- ScGaAl2N4 (Pm), neutral N interstitial, 32-atom cell: DFT (LDA) total magnetization of the cell 1 μB, highest spin magnetic moment among all atomic sites 0.408 μB
- Li₂TaNbO₆ (No. 146), neutral Li vacancy (site 1 of 2), supercell size: 40 atoms: DFT-PBE total magnetization of the cell 1 μB, highest spin magnetic moment among all atomic sites 0.076 μB
- Mg₃ZnO₄ (No. 221), N atom occupying an O lattice site (next to 4 Mg and 2 Zn), 12.5% N-doped: DFT-PBE (remark: doubtful: the moment doesn't fit the electron count, so bands are partly filled on this k-mesh) total magnetization of the cell 0.687 μB, highest spin magnetic moment among all atomic sites 0.267 μB
- spinel magnesium chromite, neutral Cr antisite on the Mg site, supercell size: 28 atoms: DFT-r2SCAN (remark: not the ground state) total magnetization of the cell 28 μB, highest spin magnetic moment among all atomic sites 3.602 μB
- Sb₄Se₃Te₃, Bi atom occupying a Se lattice site (site 3 of 3) in a sheet, 1-in-6 replacement: DFT-r2SCAN (remark: doubtful) total magnetization of the cell 1 μB, highest spin magnetic moment among all atomic sites 0.116 μB
- WVS2Te2 (P3m1), I substituting for Te (next to 3 V), 1 in 8: WC total magnetization of the cell 1.659 μB, highest spin magnetic moment among all atomic sites 0.389 μB
- ZnAl₆SiN₈ (No. 6), C atom occupying a N lattice site (site 1 of 6), 1-in-16 replacement: DFT-PBE total magnetization of the cell 1 μB, highest spin magnetic moment among all atomic sites 0.311 μB
- Sr₂HfTiO₆ (No. 87), neutral Ti antisite on the Sr site, supercell size: 30 atoms: DFT-PBEsol (remark: doubtful: the moment doesn't fit the electron count, so bands are partly filled on this k-mesh) total magnetization of the cell 1.881 μB, highest spin magnetic moment among all atomic sites 0.904 μB
- Ge₃Si₃N₈ (No. 166), C atom occupying a N lattice site (next to 2 Ge and 2 Si), 12.5% C-doped: DFT-PBEsol (remark: doubtful: the moment doesn't fit the electron count, so bands are partly filled on this k-mesh) total magnetization of the cell 0.805 μB, highest spin magnetic moment among all atomic sites 0.261 μB
- GaAlP₂ (No. 160), neutral Ga antisite on the P site (next to 1 Al and 3 Ga), supercell size: 28 atoms: DFT-PBE (remark: doubtful: the moment doesn't fit the electron count, so bands are partly filled on this k-mesh) total magnetization of the cell 1.788 μB, highest spin magnetic moment among all atomic sites 0.273 μB
- ScInN₂ (No. 25), C atom occupying a N lattice site (site 5 of 6), 16.7% C-doped: PBE0 (remark: doubtful) total magnetization of the cell 0.333 μB, highest spin magnetic moment among all atomic sites 0.161 μB
- Zn2SnGeO6 (R3), Al substituting for Ge, 1 in 4: DFT-PBEsol (remark: doubtful) total magnetization of the cell 0.364 μB, highest spin magnetic moment among all atomic sites 0.022 μB
- Ge₂As₂Te₅ (No. 164), B atom occupying a Ge lattice site, 1-in-8 replacement: optB88-vdW (remark: doubtful: the moment doesn't fit the electron count, so bands are partly filled on this k-mesh) total magnetization of the cell 0.692 μB, highest spin magnetic moment among all atomic sites 0.126 μB
- 2H graphite (carbon), neutral single vacancy (site 2 of 2), supercell size: 48 atoms: r²SCAN+rVV10 (remark: doubtful) total magnetization of the cell 2 μB
- NaLaO₂ (sodium lanthanum oxide) (No. 141), Cd atom occupying a Na lattice site, 1-in-8 replacement: B3LYP (remark: doubtful) total magnetization of the cell 0.500 μB, highest spin magnetic moment among all atomic sites 0.096 μB
- WMoS₃Te (No. 156), Sb atom occupying a W lattice site, 1-in-4 replacement: r²SCAN+D3(BJ) (remark: doubtful) total magnetization of the cell 0.252 μB, highest spin magnetic moment among all atomic sites 0.057 μB
- ZnCr2O4 (I41/amd), neutral O interstitial, 28-atom cell: revPBE total magnetization of the cell 0.000 μB, highest spin magnetic moment among all atomic sites 2.640 μB
- NbS₂I₂, Te atom occupying an I lattice site in a sheet, 25% Te-doped: DFT-r2SCAN total magnetization of the cell 1 μB, highest spin magnetic moment among all atomic sites 0.398 μB
- HfZr₂SiO₈ (No. 82), neutral Zr vacancy (4-fold site), supercell size: 24 atoms: DFT-PBEsol total magnetization of the cell 3.999 μB, highest spin magnetic moment among all atomic sites 0.537 μB
- Ga₆P₅As (No. 8), neutral Ga vacancy (site 6 of 6), supercell size: 36 atoms: HSE03 (remark: doubtful) total magnetization of the cell 1 μB
- CrO₃ (chromic anhydride) (No. 40), N atom occupying an O lattice site (site 2 of 3), 4.17% N-doped: LDA+U total magnetization of the cell 1 μB, highest spin magnetic moment among all atomic sites 0.778 μB
- SnP₂O₇ (stannic pyrophosphate) (No. 2), F atom occupying an O lattice site (site 5 of 7), 1-in-28 replacement: DFT-PBE total magnetization of the cell 1 μB, highest spin magnetic moment among all atomic sites 0.154 μB
- orthorhombic lithium gallium diselenide, I atom occupying a Se lattice site (site 1 of 2), 1-in-16 replacement: revTPSS total magnetization of the cell 1 μB, highest spin magnetic moment among all atomic sites 0.243 μB
- GeSi2N4 (Pm), C substituting for N (site 3 of 8), 1 in 16: DFT-PBE total magnetization of the cell 1 μB, highest spin magnetic moment among all atomic sites 0.872 μB